When a W vacancy in cubic double perovskite barium magnesium tungstate is calculated with DD-RSH-CAM, the (+4/+3) thermodynamic transition level above the valence band edge is 0.33 eV, the (+4/+3) thermodynamic transition level below the conduction band edge is 5.20 eV, the (-2/-5) thermodynamic transition level above the valence band edge is 3.55 eV, the (-2/-5) thermodynamic transition level below the conduction band edge is 1.97 eV, the (-5/-6) thermodynamic transition level above the valence band edge is 3.85 eV and the (-5/-6) thermodynamic transition level below the conduction band edge is 1.68 eV. We ran r2SCAN on a (10-10)-oriented surface of MgCaBaF6 (P-31c) (Ca (out of CaMg) termination above 2 F, 2 F, Mg (out of CaMg) and 2 F, from the bulk band edges) and found that its valence band maximum below the vacuum level is 7.43 eV.